Simulation summary

* CaF2-type CoSi$_{2}$, neutral antisite Si on the Co sublattice, 24-atom cell: TPSS density of states within about 0.4 eV of the Fermi level 0.239 states/eV per atom
* HfTi$_{4}$N$_{5}$ (space group R-3m), neutral missing N atom (site 1 of 3), 40-atom cell: r²SCAN density of states within about 0.4 eV of the Fermi level 0.398 states/eV per atom
* MoRh (space group R-3m), neutral missing Rh atom, under -1% of biaxial strain in the (0001) plane ({111} on the underlying cubic axes), 32-atom cell: GGA-PBEsol density of states within about 0.4 eV of the Fermi level 1.005 states/eV per atom
* Li2CdSiGe2 (space group R3m), neutral Ge-on-Si antisite, 24-atom cell: r²SCAN density of states within about 0.4 eV of the Fermi level 0.199 states/eV per atom